{"compound": "Se2S", "space_group": "C2, monoclinic", "system": "+2.4% isotropic strain within the (010) plane", "method": "r2SCAN+D3(BJ)", "remark": "doubtful: two programs disagree under rev-vdW-DF2", "unit-cell edge length a [angstrom]": 7.506, "cell length b [angstrom]": 4.337}
{"compound": "Li5HF4", "space_group": "R-3m, rhombohedral", "system": "+1% isotropic strain within the (0001) plane", "method": "DFT (r2SCAN)", "unit-cell edge length a [angstrom]": 2.851, "unit-cell parameter c [angstrom]": 34.58, "density ρ [g/cm3]": 2.286, "average distance from each atom to its closest neighbor [angstrom]": 2.008, "min. F–1NN distance [angstrom]": 2.005, "distance from fluorine to the furthest atom in its first coordination sphere [angstrom]": 2.006}
{"compound": "SrCaAl2Si2O8F2", "space_group": "C2, monoclinic", "system": "-2.25% isotropic strain within the (010) plane", "method": "DFT (r2SCAN)", "unit-cell edge length a [angstrom]": 6.363, "cell length b [angstrom]": 8.694, "unit-cell parameter c [angstrom]": 6.809, "density ρ [g/cm3]": 3.912, "average distance from each atom to its closest neighbor [angstrom]": 1.764, "min. Sr–1NN distance [angstrom]": 2.396}
{"compound": "Sc-Sn compound Sc2Sn", "space_group": "P6_3/mmc, hexagonal", "method": "DFT (r2SCAN)", "unit-cell edge length a [angstrom]": 5.028, "unit-cell parameter c [angstrom]": 6.180, "density ρ [g/cm3]": 5.121, "average distance from each atom to its closest neighbor [angstrom]": 2.965}
{"compound": "Ga3AlPSb3", "space_group": "Cm, monoclinic", "system": "-2% isotropic strain within the (010) plane", "method": "DFT (r2SCAN)", "unit-cell edge length a [angstrom]": 13.71, "cell length b [angstrom]": 4.278, "unit-cell parameter c [angstrom]": 7.168, "density ρ [g/cm3]": 5.074, "average distance from each atom to its closest neighbor [angstrom]": 2.486, "min. Ga–1NN distance [angstrom]": 2.343}
{"compound": "Ca2Cd3Se4Te", "space_group": "Cm, monoclinic", "method": "hybrid DFT (HSE06)", "unit-cell edge length a [angstrom]": 13.11, "cell length b [angstrom]": 5.891, "unit-cell parameter c [angstrom]": 9.262, "density ρ [g/cm3]": 5.606, "average distance from each atom to its closest neighbor [angstrom]": 2.823, "conventional unit cell angle β [°]": 134.5}
{"compound": "sodium tin bromide NaSnBr3", "space_group": "Cmc2_1, orthorhombic", "system": "+0.5% isotropic strain within the (010) plane", "method": "r2SCAN+rVV10", "unit-cell edge length a [angstrom]": 4.279, "cell length b [angstrom]": 20.34, "unit-cell parameter c [angstrom]": 7.294, "density ρ [g/cm3]": 3.990, "average distance from each atom to its closest neighbor [angstrom]": 2.856, "min. Sn–1NN distance [angstrom]": 2.713}
{"compound": "Ge7C", "space_group": "Amm2, orthorhombic", "system": "+0.8% isotropic strain within the (001) plane", "method": "DFT (r2SCAN)", "unit-cell edge length a [angstrom]": 3.865, "cell length b [angstrom]": 7.727, "unit-cell parameter c [angstrom]": 10.80, "density ρ [g/cm3]": 5.356, "average distance from each atom to its closest neighbor [angstrom]": 2.246, "min. C–1NN distance [angstrom]": 2.088}
{"compound": "Pb2Ge2STe3", "space_group": "R3m, rhombohedral", "method": "DFT (r2SCAN)", "unit-cell edge length a [angstrom]": 4.290, "unit-cell parameter c [angstrom]": 44.69, "density ρ [g/cm3]": 6.814, "average distance from each atom to its closest neighbor [angstrom]": 2.903}
{"compound": "zirconium molybdenum sulfide ZrMoS4", "space_group": "Cm, monoclinic", "method": "r2SCAN+D3(BJ)", "unit-cell edge length a [angstrom]": 12.21, "cell length b [angstrom]": 3.337, "unit-cell parameter c [angstrom]": 5.908, "density ρ [g/cm3]": 4.422, "average distance from each atom to its closest neighbor [angstrom]": 2.447, "conventional unit cell angle β [°]": 100.1}
{"compound": "Ge3Si2C3", "space_group": "Fmm2", "method": "DFT (r2SCAN)", "unit-cell edge length a [angstrom]": 6.696, "cell length b [angstrom]": 6.779, "unit-cell parameter c [angstrom]": 9.423, "density ρ [g/cm3]": 4.816, "average distance from each atom to its closest neighbor [angstrom]": 1.993}
{"compound": "tetragonal PdO", "method": "DFT (r2SCAN)", "unit-cell edge length a [angstrom]": 3.056, "unit-cell parameter c [angstrom]": 5.373, "density ρ [g/cm3]": 8.103, "average distance from each atom to its closest neighbor [angstrom]": 2.034, "min. O–1NN distance [angstrom]": 2.034, "distance from oxygen to the furthest atom in its first coordination sphere [angstrom]": 2.034, "experiment": "a = 3.043 Å (tetragonal), density 8.22 g/cm³ (tetragonal)"}
{"compound": "Y2Fe2CSi2", "space_group": "C2/m, monoclinic", "system": "under 3 GPa", "method": "DFT (r2SCAN)", "unit-cell edge length a [angstrom]": 10.46, "cell length b [angstrom]": 3.893, "unit-cell parameter c [angstrom]": 6.683, "density ρ [g/cm3]": 5.668, "average distance from each atom to its closest neighbor [angstrom]": 2.130, "min. Y–1NN distance [angstrom]": 2.548}
{"compound": "Y2ScRh3Ni3In3", "space_group": "Imm2, orthorhombic", "method": "DFT (r2SCAN)", "unit-cell edge length a [angstrom]": 4.613, "cell length b [angstrom]": 13.87, "unit-cell parameter c [angstrom]": 6.379, "density ρ [g/cm3]": 8.558, "average distance from each atom to its closest neighbor [angstrom]": 2.738, "min. Rh–1NN distance [angstrom]": 2.688}
{"compound": "ordered Mg0.75Zn0.25O", "space_group": "Imm2, orthorhombic", "system": "under 12 GPa", "method": "DFT (r2SCAN)", "unit-cell edge length a [angstrom]": 3.401, "cell length b [angstrom]": 8.262, "unit-cell parameter c [angstrom]": 5.855, "density ρ [g/cm3]": 4.083, "average distance from each atom to its closest neighbor [angstrom]": 1.955, "min. Zn–1NN distance [angstrom]": 1.958}
{"compound": "In2Al5As5Sb2", "space_group": "R3m, rhombohedral", "method": "DFT (r2SCAN)", "unit-cell edge length a [angstrom]": 4.202, "unit-cell parameter c [angstrom]": 72.02, "density ρ [g/cm3]": 4.445, "average distance from each atom to its closest neighbor [angstrom]": 2.501}
{"compound": "2H-WSe2", "system": "under 1.5 GPa", "method": "r2SCAN+D3(BJ)", "unit-cell edge length a [angstrom]": 3.284, "unit-cell parameter c [angstrom]": 12.81, "density ρ [g/cm3]": 9.491, "average distance from each atom to its closest neighbor [angstrom]": 2.525, "min. Se–1NN distance [angstrom]": 2.525, "distance from selenium to the furthest atom in its first coordination sphere [angstrom]": 2.525, "experiment": "WSe2 (2H, P63/mmc) at ambient pressure: a = 3.286 Å; WSe2 (hexagonal, P63/mmc) at ambient pressure: density 9.2 g/cm³ (298 K)"}
{"compound": "Al5N2PAs2", "space_group": "R3m", "system": "at 4 GPa", "method": "DFT (r2SCAN)", "unit-cell edge length a [angstrom]": 3.565, "unit-cell parameter c [angstrom]": 44.57, "density ρ [g/cm3]": 3.490, "average distance from each atom to its closest neighbor [angstrom]": 2.104, "min. Al–1NN distance [angstrom]": 1.863, "distance from aluminum to the furthest atom in its first coordination sphere [angstrom]": 2.387}
{"compound": "Cs2NbOCl5", "space_group": "I4mm, tetragonal", "method": "DFT (r2SCAN)", "unit-cell edge length a [angstrom]": 7.139, "unit-cell parameter c [angstrom]": 10.78, "density ρ [g/cm3]": 3.337, "average distance from each atom to its closest neighbor [angstrom]": 2.550}
{"compound": "Ti4C2SbP", "space_group": "P-6m2, hexagonal", "method": "DFT (r2SCAN)", "unit-cell edge length a [angstrom]": 3.208, "unit-cell parameter c [angstrom]": 12.33, "density ρ [g/cm3]": 5.566, "average distance from each atom to its closest neighbor [angstrom]": 2.296}
{"compound": "rock-salt NaCl", "space_group": "Fm-3m", "method": "DFT (r2SCAN)", "unit-cell edge length a [angstrom]": 5.586, "density ρ [g/cm3]": 2.227, "average distance from each atom to its closest neighbor [angstrom]": 2.793, "min. Cl–1NN distance [angstrom]": 2.793, "distance from chlorine to the furthest atom in its first coordination sphere [angstrom]": 2.793, "experiment": "a = 5.628 Å (rock salt, native rock salt, trace KCl), density 2.163 g/cm³ (rocksalt, single crystal)"}
{"compound": "barium strontium copper germanide BaSrCuGe", "space_group": "R3m, rhombohedral", "method": "DFT (r2SCAN)", "unit-cell edge length a [angstrom]": 4.391, "unit-cell parameter c [angstrom]": 25.57, "density ρ [g/cm3]": 4.214, "average distance from each atom to its closest neighbor [angstrom]": 2.900}
{"compound": "Zn3S2Se", "space_group": "R3m", "system": "+1.5% biaxial strain in the (0001) plane", "method": "DFT (r2SCAN)", "unit-cell edge length a [angstrom]": 3.929, "unit-cell parameter c [angstrom]": 28.31, "density ρ [g/cm3]": 4.464, "average distance from each atom to its closest neighbor [angstrom]": 2.360, "min. Se–1NN distance [angstrom]": 2.429, "distance from selenium to the furthest atom in its first coordination sphere [angstrom]": 2.460}
{"compound": "Nb-Ru compound Nb2Ru", "space_group": "C2/m, monoclinic", "method": "DFT-PBEsol", "unit-cell edge length a [angstrom]": 4.503, "cell length b [angstrom]": 4.510, "unit-cell parameter c [angstrom]": 5.283, "density ρ [g/cm3]": 9.809, "average distance from each atom to its closest neighbor [angstrom]": 2.738, "mean Nb–neighbor distance (8 nearest neighbors) [angstrom]": 2.770}
{"compound": "barium zinc cadmium oxide Ba2Zn3CdO6", "space_group": "C2, monoclinic", "method": "hybrid DFT (HSE06)", "unit-cell edge length a [angstrom]": 5.637, "cell length b [angstrom]": 10.81, "unit-cell parameter c [angstrom]": 5.656, "density ρ [g/cm3]": 6.699, "average distance from each atom to its closest neighbor [angstrom]": 2.146, "conventional unit cell angle β [°]": 102.4}
{"compound": "sodium yttrium scandium selenide Na2YScSe4", "space_group": "P2/m, monoclinic", "method": "DFT (r2SCAN)", "unit-cell edge length a [angstrom]": 6.983, "cell length b [angstrom]": 4.032, "unit-cell parameter c [angstrom]": 7.288, "density ρ [g/cm3]": 4.233, "average distance from each atom to its closest neighbor [angstrom]": 2.827, "conventional unit cell angle β [°]": 108.6}
{"compound": "praseodymium nickel boride PrNiB2", "space_group": "Amm2, orthorhombic", "method": "DFT-PBEsol", "unit-cell edge length a [angstrom]": 3.832, "cell length b [angstrom]": 4.920, "unit-cell parameter c [angstrom]": 5.824, "density ρ [g/cm3]": 6.692, "average distance from each atom to its closest neighbor [angstrom]": 1.978}
{"compound": "Z-phase TaCrN", "method": "DFT (r2SCAN)", "unit-cell edge length a [angstrom]": 2.995, "unit-cell parameter c [angstrom]": 7.376, "density ρ [g/cm3]": 12.40, "average distance from each atom to its closest neighbor [angstrom]": 2.102, "min. N–1NN distance [angstrom]": 2.079, "distance from nitrogen to the furthest atom in its first coordination sphere [angstrom]": 2.315}
{"compound": "SiBr3", "space_group": "R-3, rhombohedral", "system": "under 2 GPa", "method": "HSE06+D3", "unit-cell edge length a [angstrom]": 6.354, "unit-cell parameter c [angstrom]": 20.55, "density ρ [g/cm3]": 3.713, "average distance from each atom to its closest neighbor [angstrom]": 2.188, "min. Br–1NN distance [angstrom]": 2.188, "distance from bromine to the furthest atom in its first coordination sphere [angstrom]": 2.188}
{"compound": "strontium telluride Sr4Te3", "space_group": "R-3m, rhombohedral", "system": "under 1.5 GPa", "method": "DFT (r2SCAN)", "unit-cell edge length a [angstrom]": 4.593, "unit-cell parameter c [angstrom]": 45.34, "density ρ [g/cm3]": 4.410, "average distance from each atom to its closest neighbor [angstrom]": 3.286, "min. Te–1NN distance [angstrom]": 3.281, "distance from tellurium to the furthest atom in its first coordination sphere [angstrom]": 3.298}
{"compound": "ordered ZrBr2.5Cl0.5", "space_group": "Amm2, orthorhombic", "method": "r2SCAN+D3(BJ)", "unit-cell edge length a [angstrom]": 6.236, "cell length b [angstrom]": 11.74, "unit-cell parameter c [angstrom]": 6.662, "density ρ [g/cm3]": 4.205, "average distance from each atom to its closest neighbor [angstrom]": 2.638, "mean Zr–neighbor distance (8 nearest neighbors) [angstrom]": 2.783}
{"compound": "ordered Ge0.5Si3.5C", "space_group": "R3m, rhombohedral", "method": "DFT-PBEsol", "unit-cell edge length a [angstrom]": 3.543, "unit-cell parameter c [angstrom]": 44.69, "density ρ [g/cm3]": 3.007, "average distance from each atom to its closest neighbor [angstrom]": 2.118, "min. Si–1NN distance [angstrom]": 1.892, "distance from silicon to the furthest atom in its first coordination sphere [angstrom]": 2.341}